Sb2SiTe4 in R-3m was studied in hybrid DFT (HSE06), where its calculated E_g^dir equals 0.68 eV and its calculated band gap including spin-orbit coupling equals 0.32 eV. Within HSE06+D3, YSb15Br48 in Cm is found to have a calculated band gap including spin-orbit coupling of 3.42 eV, a ρ of 4.76 g/cm3 and an energy relative to the most stable decomposition products of 21 meV per atom. CrVO4-type InPO4 was studied in DFT (r2SCAN), where its calculated electronic band gap equals 3.29 eV. When it is measured, the band gap is 4.5 eV (orthorhombic). trigonal Fe2Co3Al in P-3m1, #164 was studied in DFT (r2SCAN), where its surface energy weighted by Wulff facet area fractions equals 2.73 J/m2, its flatness of the crystal's equilibrium form equals 1.01, its elongation of the crystal's equilibrium form equals 1, its sphericity Ψ of the equilibrium particle shape equals 0.95 and its nanoparticle formation energy (size 5 nm) equals -0.094 eV atom⁻¹. monoclinic Sr2(PO4)I in P2_1/c, #14 was studied in hybrid DFT (HSE06), where its calculated electronic band gap equals 5.37 eV. Within r2SCAN+U, KNa2BaFeTi3Si4O18 in P1 is found to have an enthalpy of formation of -2.98 eV atom⁻¹. The (112) surface of HfZrIr in Pnma was studied in DFT (r2SCAN), where its surface energy per unit area equals 1.98 J/m2. Within r2SCAN+rVV10, a cubic Rh2NbIn(111) slab in Fm-3m, #225 is found to have a surface energy per unit area of 1.95 J/m2.